formula, space group, case, functional, result
Cd2HgSeTe2, Cm, -, PET-OMat-S (machine-learned potential), lowest q = 0 optical phonon frequency ν_opt (minus sign if imaginary) 27.04 cm⁻¹
Hf2FeCu, Fm-3m, -, PBEsol, lowest q = 0 optical phonon frequency ν_opt (minus sign if imaginary) 128.8 cm⁻¹
LaAl3C3, P63/mmc, -, PBEsol, lowest q = 0 optical phonon frequency ν_opt (minus sign if imaginary) -130.8 cm⁻¹
PbBi2ZrO6, R3, -, HSE06, lowest q = 0 optical phonon frequency ν_opt (minus sign if imaginary) 68.02 cm⁻¹
Ag2CuSiS4, I-4, -, HSE06, lowest q = 0 optical phonon frequency ν_opt (minus sign if imaginary) 49.15 cm⁻¹
Al2HfN2, R-3m, -, HSE06+D3(BJ), lowest q = 0 optical phonon frequency ν_opt (minus sign if imaginary) 194.9 cm⁻¹
Ca2LaSc, P4mm, -, PBEsol, lowest q = 0 optical phonon frequency ν_opt (minus sign if imaginary) 79.08 cm⁻¹
ordered Mg0.5Cd0.5Te, P4/mmm, -, PBEsol, lowest q = 0 optical phonon frequency ν_opt (minus sign if imaginary) 29.16 cm⁻¹
Ti3Ir2NiAl3, P-62m, -, MACE-MPA-0 (machine-learned potential), lowest q = 0 optical phonon frequency ν_opt (minus sign if imaginary) 67.61 cm⁻¹
Ba2ZnO3, Pnma, on the lattice of Sr2ZnO3, MACE-MPA-0+D3(BJ) (machine-learned potential), lowest q = 0 optical phonon frequency ν_opt (minus sign if imaginary) 48.69 cm⁻¹
ScInSe3, P21/m, -, r2SCAN, lowest q = 0 optical phonon frequency ν_opt (minus sign if imaginary) 26.61 cm⁻¹; average high-frequency dielectric constant 6.630; static refractive index n(0) averaged over directions 2.575
ordered In0.25Al0.75P0.75As0.25, Pmm2, "+1.5% biaxial strain in (001), no Poisson relaxation", PBEsol, lowest q = 0 optical phonon frequency ν_opt (minus sign if imaginary) 71.76 cm⁻¹; average high-frequency dielectric constant 9.346; static refractive index n(0) averaged over directions 3.057